First-principles data

With transition-state theory on optB88-vdW//r²SCAN+rVV10, we obtain for dicarbonyl(methylcyclopentadienyl)(nitrosyl)molybdenum adsorbed on a full inhibitor layer of acetic acid (bound by AcOH + OH* → C2H3O2* + H2O; 5.4 per nm²) on amorphous Al2O3 with 7.2 OH per nm² (1.11 nm² cell, gas at 10 Pa) (remark: not checked against measurements; one patch of a glass that a learned potential made; the reference layer relaxed to a lower form; the slab has a lower form; with estimated vibrations) a lg θ$_{eq}$ for molecular adsorption at 250 °C, with no reactions considered of -6.8. With r²SCAN ΔSCF on HSE06 geometries, we obtain for an O atom (bonded to 2 Al at 1.76 to 1.91 Å and 1 In at 2.11 Å; 0.9 Å into the amorphous Al2O3 from the interface) in a stack of a-Al$_{2}$O$_{3}$ on a-InGa$_{3}$Zn$_{2}$O$_{8}$ (remark: atoms' shifts narrowly missed their lab check; one small model of the interface; includes this model's interface dipole) an O 1s core-electron binding energy shift (ΔCEBE), with the a-InGa$_{3}$Zn$_{2}$O$_{8}$ interior average set to zero of -0.17 eV. With r²SCAN+rVV10, we obtain for HCl on GaN(10$\bar{1}$0) capped by one F per surface Ga and one H per surface N (coverage 1.01 per nm², intact) (remark: at best metastable, as a reacted form is lower in r2SCAN+rVV10) an adsorbate net charge from Bader analysis of 0.03 e and an E$_{vac}$(after adsorption) − E$_{vac}$(before adsorption) of -0.05 eV. Calculations on a free-standing 0.48 nm diameter [100] nanowire of IrAl in Pm-3m (4 atoms per repeat, as Al2Ir2) with r2SCAN (remark: this method missed its lab check on elements' work functions; magnetic here, unlike the bulk, perhaps spuriously) yield an electron work function of 4.19 eV. With PBEsol on rescaled r²SCAN geometries, we obtain for a free-standing (112) nanofilm (thickness 0.46 nm) of tetragonal titanium trialuminide in I4/mmm (D022 structure, 2 atomic layers) (remark: functionals differ widely on its moments) a max. site magnetic moment of 0.00 μB. With RPBE + dilute-defect thermodynamics, we obtain for the $\mathrm{Ta_{Al}}$ defect in tetragonal tantalum trialuminide in I4/mmm (site of multiplicity 4 and symmetry -4m2, D022 structure) (remark: not checked against measurements) an effective defect formation energy E$_{f}$,eff from the local Arrhenius slope of concentration at 300 °C, stoichiometric compound of 1.52 eV, an apparent defect formation energy at 300 °C, 0.2 at.% excess Al of 3.07 eV and an apparent defect formation energy at 300 °C, 0.2 at.% excess Ta of 0.36 eV. Calculations on Rh(CH$_{2}$CHCH$_{2}$)$_{3}$(ads) → Rh(CH$_{2}$CHCH$_{2}$)$_{2}$(CH$_{2}$CHCH)(ads) + H(ads) on Rh(111) at a NH precoverage of 5.7 nm⁻² (1.57 nm² cell) with harmonic transition-state theory on optB88-vdW//rev-vdW-DF2 (remark: the same calculation in rev-vdW-DF2 missed its lab check on clean surfaces' barriers; the barrier may be too low, as DFT didn't follow the whole path; DFT didn't follow the whole path; may be too fast, as any rise to the separated fragments isn't counted) yield a log10(k$_{1}$/s⁻¹), forward step, T = 200 °C of 2.8, a log10(k$_{1}$/s⁻¹), forward step, T = 300 °C of 4.4 and a log10(k$_{1}$/s⁻¹), forward step, T = 400 °C of 5.6. Calculations on V_Ga in free-standing monolayer GaS with dielectric-dependent range-separated hybrid r²SCAN yield a most stable charge state for E$_{F}$ at midgap of -1 e, a maximum stable defect charge q$_{max}$ of 1 e and a minimum stable defect charge q$_{min}$ of -2 e. With r²SCAN + Landauer transport, we obtain for interstitial-site O at the 22° asymmetric boundary joining (10 $\bar{9}$ $\bar{1}$ 7) and (5 $\bar{1}$1 6 7) grain surfaces in Ru (hcp) (site ranked 85 of 136 from the most stable by a learned potential, 0.84 solute atoms per nm²) (remark: this method missed its lab check on pure metals' clean boundaries) a solute-induced increase in specific grain boundary resistance of 0.057 fΩ m², a resistance-area product of 0.719 fΩ m², a mean probability of electron backscattering into the (10 $\bar{9}$ $\bar{1}$ 7) grain for incidence from that grain of 52.8 %, a mean probability of electron backscattering into the (5 $\bar{1}$1 6 7) grain for incidence from that grain of 53.9 % and a Landauer G/A of 0.7415 ×10¹⁵ S/m². Calculations on the reaction Mo(NtBu)2(NMe2)2 → C12H29MoN4* + H* (by C-H scission; Mo(NtBu)2(NMe2)2 = bis(tert-butylimido)bis(dimethylamido)molybdenum) on bare W(110) (1.48 nm² cell) with r²SCAN+rVV10 (remark: not checked against measurements) yield an adsorbed-product state energy with respect to the isolated reactants (with annealing of the surface) of -6.60 eV. Calculations on perovskite SrTiO$_{3}$ with 4 Sr replaced by Ca in a supercell of 8 formula units (one quasi-random cell, (111) film at 0% biaxial strain, space group P1, pseudocubic axes a ≤ b ≤ c) with PBEsol (remark: not checked against measurements; the perovskite cell's tilts and polarity may come from its cation order) yield an avg. ∠M–X–M (X = anion linking MX₆ octahedra) of 160.3 degrees and a largest departure of a unit-cell angle from 90° of 0.4 degrees. Calculations on the K + Ru system (two neutral atoms in free space) (lowest electronic state found, spin-unrestricted) with scalar-relativistic Hartree-Fock (remark: unlike r2SCAN's) yield a net number of unpaired electrons at 2 Å of 3.